Calculations on SrCu₂As₂ in I4/mmm (r2SCAN-relaxed structure) with HSE06 + Boltzmann transport with a constant mean free path (remark: the same calculation in r2SCAN missed its lab check) yield a normal Hall coefficient at 295 K (low field along a, negative for n-type conduction) of 8.97 ×10⁻¹⁰ m³/C, an ordinary Hall resistivity per unit field ρ_H/B at 295 K for weak B along c (negative for electron-like conduction) of -1.43 ×10⁻¹⁰ m³/C and an ordinary Hall coefficient R_0 in the weak-field limit at 295 K, averaged over directions (negative for electron-like carriers) of 5.51 ×10⁻¹⁰ m³/C.
Calculations on MoONCl adsorbed on Mo/N-terminated β-Mo2N(001) with RPBE//rev-vdW-DF2 (remark: the same calculation in rev-vdW-DF2 missed its lab check) yield a formation energy (reference states: Mo(s), HCl(g), NH₃(g), H₂O(g), H₂(g)) of -1.70 eV.
With rev-vdW-DF2 on r2SCAN+rVV10 geometries, we obtain for the reaction Si-O + NH3 → Si-NH2 + H-O of one molecule with one Si-O bond in low-k organosilicate glass (SiCOH) with a 1:1 CH3:Si ratio (Si₂₂C₂₂O₃₃H₆₆ supercell) (at a typical Si–O–Si linkage of 133°, breaking bond 1.63 Å, target Si bonded to 3 O and 1 C, leaving O to 2 Si) (remark: not checked against measurements; the glass is a bond-switching model) a reactant complex energy with respect to the isolated molecule and the empty glass of -0.06 eV.
Calculations on one H2O molecule in InGaZnO₄ with an amorphous structure (most stable site in a single supercell, center 2.07 Å from the nearest unperturbed host atom, shortest guest–host distance d(H–O) = 1.62 Å, static) with r2SCAN+rVV10 (remark: a learned potential made the glass; for the intact gas, which may also react with the glass) yield a highest harmonic eigenfrequency of the guest with the glass immobilised of 3250 cm^-1, an ω_harm of the guest (2nd highest mode, fixed host) of 2800 cm^-1, a 3rd highest harmonic frequency of the guest (host atoms fixed) of 1560 cm^-1, a 4th highest harmonic vibrational wavenumber of the guest in the rigid glass of 1070 cm^-1, a 5th highest harmonic vibrational wavenumber of the guest in the rigid glass of 1030 cm^-1 and a 6th highest harmonic vibrational wavenumber of the guest in the rigid glass of 670 cm^-1.